1. Ti(CH3CH(CH3)O)4(NH2) adsorbed on N/Ti-terminated TiN(100): rev-vdW-DF2 longest C–O bond in the adsorbed species 1.43 Å, Ti–N bond distance in the adsorbate 2.12 Å
2. Co(cyclo[CCHCHCHCH])(CO)2 adsorbed on Co/Si-terminated CoSi(100): rev-vdW-DF2 (remark: some starts fell apart, so it may be short-lived) longest C–O bond in the adsorbed species 1.18 Å
3. Ti(CH3CH(CH3)O)(CH3C(CH3)O) adsorbed on Si-terminated C49-TiSi2(021) (axes a < c < b): rev-vdW-DF2 (remark: the surface itself rearranges) longest C–O bond in the adsorbed species 1.50 Å
4. Al(acac)(CH$_{3}$)/Rh(211) adsorption complex, acac: acetylacetonate: rev-vdW-DF2 longest C–O bond in the adsorbed species 1.36 Å
5. MoO2(acac)2 adsorbed on Mo(110) precovered with 4.6 H per nm², 1.75 nm² cell, acac: acetylacetonate: rev-vdW-DF2 (remark: an adsorbed state may be short-lived) longest C–O bond in the adsorbed species 1.44 Å
6. Ru(cyclo[CCH$_{2}$CH$_{2}$CHCHCH$_{2}$CH$_{2}$CH])(CO)$_{3}$ on Ru(0001): rev-vdW-DF2 (remark: a ligand is bound by another atom than usual) longest C–O bond in the adsorbed species 1.25 Å, Ru–O bond distance in the adsorbate 2.29 Å
7. Co(CH$_{2}$CHCH)(CO)$_{3}$ on the mixed aluminum/cobalt-terminated CoAl (110) surface: rev-vdW-DF2 (remark: the program warned about an electronic state; some starts fell apart, so it may be short-lived) longest C–O bond in the adsorbed species 1.19 Å